First-principles data

Crystal	Space group	System	Functional	Remark	Result
monoclinic PtCuZn3	C2/c	Cd incorporated on the Cu sublattice, 1 in every 6 substituted	r2SCAN+SOC	-	density of states within about 0.4 eV of the Fermi level 0.273 states/eV per atom
orthorhombic SnGe6	Imm2	As incorporated on the Ge sublattice (site 2 of 7), 1 in every 24 substituted	HSE03	-	density of states within about 0.4 eV of the Fermi level 0.144 states/eV per atom
tetragonal Zr2TaSi2	P4/mbm	Bi incorporated on the Si sublattice, with 12.5% bismuth	r2SCAN+SOC	doubtful: the average over energy may be far from the value at the Fermi level itself, and can even change the other way	density of states within about 0.4 eV of the Fermi level 0.400 states/eV per atom
monoclinic Ag8Al3Ga3	Pm	-	DFT-HSE06	-	density of states within about 0.4 eV of the Fermi level 0.253 states/eV per atom; energy of mixing from Ag4Al3 and Ag4Ga3 in the R3m structure 3.917 meV/atom
1T-NbS2	P-3m1	Li substituting for Nb, 1 in 9	r2SCAN+D3(BJ)	-	density of states within about 0.4 eV of the Fermi level 0.391 states/eV per atom
cubic AuCu7	Fm-3m	neutral Cu antisite on the Au site, supercell size: 32 atoms	DFT-r2SCAN	-	density of states within about 0.4 eV of the Fermi level 0.305 states/eV per atom
tetragonal TaMo3W2Al2	I4mm	-	LAK	-	density of states within about 0.4 eV of the Fermi level 0.771 states/eV per atom
monoclinic LiCa2RuO6	P21/c	-	DFT (LDA)	-	density of states within about 0.4 eV of the Fermi level 0.501 states/eV per atom; spin polarisation near the Fermi level 19.32 %; largest spin moment on one atom 0.386 μB
Nb5Te	Cmmm	neutral Te vacancy, 24-atom cell	DFT-PBEsol	-	density of states within about 0.4 eV of the Fermi level 0.964 states/eV per atom
VMo4Si3	I4/mcm	-	DFT-HSE06	-	density of states within about 0.4 eV of the Fermi level 0.456 states/eV per atom
trigonal InAlPSb	P3m1	Bi incorporated on the Sb sublattice, with 5.56% bismuth	r2SCAN+rVV10	-	density of states within about 0.4 eV of the Fermi level 0.071 states/eV per atom
Cu3Au-type PtCu3	-	Hf incorporated on the Cu sublattice, 1 in every 24 substituted	DFT-r2SCAN	-	density of states within about 0.4 eV of the Fermi level 0.306 states/eV per atom
hexagonal V2TaMoS8	P-6m2	Sb incorporated on the S sublattice (site 4 of 4), 1 in every 24 substituted	r2SCAN+D3(BJ)	-	density of states within about 0.4 eV of the Fermi level 0.324 states/eV per atom; spin polarisation near the Fermi level -35.09 %; net spin moment of the cell 5.13 μB; largest spin moment on one atom 0.950 μB
orthorhombic Hf3Ru4Al	Pmmm	-	DFT-HSE06	-	density of states within about 0.4 eV of the Fermi level 0.253 states/eV per atom; shear modulus (Hill average) 114.0 GPa; Young's modulus (Hill average) 290.8 GPa; Poisson's ratio (Hill average) 0.276; longitudinal speed of sound in a polycrystal 5.406 km/s; transverse speed of sound in a polycrystal 3.007 km/s
orthorhombic BaCuAs	Cmcm	-	vdW-DF	-	density of states within about 0.4 eV of the Fermi level 0.147 states/eV per atom
trigonal SnGe5	P-3m1	neutral Ge vacancy (site 3 of 5), supercell size: 36 atoms	DFT-HSE06	doubtful	density of states within about 0.4 eV of the Fermi level 0.170 states/eV per atom
rhombohedral Mg4Ag2Cu	R-3m	neutral Mg vacancy (13-fold site), supercell size: 28 atoms	DFT-r2SCAN	-	density of states within about 0.4 eV of the Fermi level 0.321 states/eV per atom
tetragonal Mn3IrPt11Ga	P4mm	-	HSEsol	-	density of states within about 0.4 eV of the Fermi level 0.469 states/eV per atom; spin polarisation near the Fermi level 11.24 %; largest spin moment on one atom 4.322 μB
tetragonal K2NiBr5	P4/mmm	S incorporated on the Br sublattice (5-fold site), 1 in every 20 substituted	r2SCAN+rVV10	doubtful: the cells may differ in a second way, such as a distortion that only some of them made, so their differences needn't come from the stated change	density of states within about 0.4 eV of the Fermi level 0.252 states/eV per atom; spin polarisation near the Fermi level 12.01 %; net spin moment of the cell 3.073 μB; largest spin moment on one atom 1.171 μB
tetragonal Mg3Y2	P4/mmm	neutral Mg vacancy (site 4 of 4), supercell size: 40 atoms	HISS	-	density of states within about 0.4 eV of the Fermi level 0.659 states/eV per atom
LaPt6Ga4	P-6m2	neutral Pt vacancy (11-fold site), 33-atom cell	DFT-r2SCAN	-	density of states within about 0.4 eV of the Fermi level 0.386 states/eV per atom
Ta2Co3Au2	R-3m	-	r2SCAN+rVV10	doubtful: a missing or small moment may come from starting with too little spin, or none	density of states within about 0.4 eV of the Fermi level 0.728 states/eV per atom
D022 VAl3	-	Rh incorporated on the Al sublattice (site 2 of 2), 1 in every 27 substituted	HSE12s	-	density of states within about 0.4 eV of the Fermi level 0.352 states/eV per atom
trigonal ZrPt2S2Te4	P3m1	-	DFT (LDA)	-	density of states within about 0.4 eV of the Fermi level 0.433 states/eV per atom